O interstitial in amorphous InGaZnO$_{4}$, charge 0, as a peroxide ion, with O bonded to Ga at 2.05 Å, and O bonded to In at 2.15 Å, In at 2.21 Å, In at 2.65 Å by r²SCAN (remark: a learned potential made the glass) → O-O bond length 1.498 Å, highest harmonic wavenumber of the defect's atoms, with the host held 812 cm-1, mean Bader charge of that O -0.72 e